Calculated properties

## fluorinated monoclinic HfO2(-111), with 18.3 F per nm², surface O atom (bonded to 3 Hf; 3.1 Å below the adsorbate-free surface's top heavy atom) beside intact adsorbed Si(OEt)4, coverage 0.76 per nm²
r2SCAN on r2SCAN+rVV10 geometries results
remark: the surface is metastable, as it has a lower form; a bond of the surface opens
net Bader charge of the oxygen atom in the ground state: -1.26 e
net Bader charge of the core-ionized oxygen atom, core-hole charge included: -0.76 e

## hydroxylated hexagonal La2O3(0001) with a surface OH concentration of 10.0 × 10¹⁴ cm⁻², O atom (bonded to H and C, and to La of the surface; accepting 2 H bonds from O, donating an H bond to O) of intact adsorbed iPrOH, coverage 0.83 per nm²
r2SCAN on r2SCAN+rVV10 geometries results
remark: one of several forms of this termination; the surface is metastable, as it has a lower form; a little less sure, as it converged slowly
net Bader charge of the core-ionized oxygen atom, core-hole charge included: -0.75 e
ΔN_Bader of the adsorbate (core-hole state minus ground state, overestimates charge transfer): 0.18

## rhombohedral LaAlO3 in R-3c, #167, V_Al–Hf_Al complex, charge -2, atom: O with 1 Hf at 1.96 Å and 4 La at 2.36 to 2.96 Å, 1.9 Å from the defect
r2SCAN results
net Bader charge on O in the ground state: -1.30 e
change in O Bader charge relative to the perfect crystal: 0.25 e

## monoclinic ZrO2 in P21/c, Nb on Zr's site next to interstitial H, charge 0, atom: O with 1 Nb at 1.96 Å and 2 Zr at 2.11 to 2.22 Å, 2.0 Å from the defect
r2SCAN results
net Bader charge on O in the ground state: -1.24 e
change in O Bader charge relative to the perfect crystal: 0.06 e

## silanol-terminated SiO2 (α-cristobalite, (101) face) with 4.9 single ≡Si–OH sites per nm², surface O atom (bonded to Si, and to Ni of the adsorbate; 0.2 Å below the adsorbate-free surface's top heavy atom) beside the adsorbed product of the step O-H* + Ni(acac)2 → O-Ni(acac)* + Hacac, coverage 0.61 per nm²
r2SCAN on r2SCAN+rVV10 geometries results
remark: the product may have lower forms
net Bader charge of the oxygen atom in the ground state: -1.46 e
net Bader charge of the core-ionized oxygen atom, core-hole charge included: -0.83 e

## ordered Hf0.5Zr0.5O2 in Pc, #7, Mg_Hf–La_Hf complex, polar orthorhombic phase, Hf and Zr in alternate (001) planes, charge -1
r2SCAN results
Bader atomic charge at a single O site (distance to defect centre: 1.6 Å): -0.76 e
Bader atomic charge at a single O site (distance to defect centre: 2.2 Å): -1.31 e
O QTAIM charge (single atom, 2.5 Å from the defect centre, lower-valued of 2 site types there): -1.38 e
partial charge q from Bader analysis of one O atom 2.5 Å away from the defect center, the higher in signed value of 2 types there: -1.32 e
Bader atomic charge at a single O site (distance to defect centre: 2.6 Å): -1.33 e
Bader atomic charge at a single O site (distance to defect centre: 2.7 Å): -1.34 e